the gas-phase insertion GeH4 + SiHCl → GeH3SiH2Cl / ωB97X-D3(BJ) / Ge Hirshfeld charge (product): 0.18 e / Si Hirshfeld charge (product): 0.25 e